Simulation summary

formula, space group, functional, theoretical band-gap energy [eV]
PdV2O6, "P-1, triclinic", r²SCAN+U+rVV10, 0.94
Lu6Os6Ga16Si, "Fm-3m, cubic", MS2, 0.00
Bi4TeSe4S, R-3m, HSE06, 0.76
MgZnGa2S5, "P3m1, trigonal", HSE06, 0.36